DFT results

Cl substituting for Ti at the metastable form of the coincidence interface of C54 TiSi2(001) with N-terminated wurtzite AlN(000-1), most stable site, one solute atom per 0.79 nm², matched at 4:9 surface cells, rotated by 0.1°, AlN strained by 2.5% and 1.9%, with a the shortest axis and c the longest
functional: r2SCAN meta-GGA
remark: an idealized interface, with no sites tried inside the AlN; the clean interface may be only metastable
shortest Cl-Ti distance from the solute: 2.47 Å
shortest Cl-Si distance from the solute: 2.50 Å
shortest Cl-N distance from the solute: 2.72 Å
shortest Cl-Al distance from the solute: 2.87 Å
Bader charge of the Cl solute: -0.76 e
Voronoi volume of the Cl solute: 19.8 Å³

gas-phase reaction HfCpCl3 + SiH(NH2)3 → HfHCpCl2 + SiCl(NH2)3, second reactant: a molecular model of a hydride on nitride; surface modeled: silicon nitride
functional: ωB97X-D3(BJ)
Hf-H distance (new bond in the first product): 1.83 Å
Hf-H Mayer bond order (new bond in the first product): 0.97
Hirshfeld charge on the Hf in the first product: 0.54 e
Si-Cl distance (new bond in the second product): 2.07 Å
Si-Cl Mayer bond order (new bond in the second product): 1.10
Hirshfeld charge on the Si in the second product: 0.44 e